ordered Hf$_{0.5}$Zr$_{0.5}$Mn$_2$ (F$\bar{4}$3m) | HSE06 hybrid DFT (remark: doubtful) | lowest zone-center optical phonon frequency (negative if imaginary) 98.81 cm-1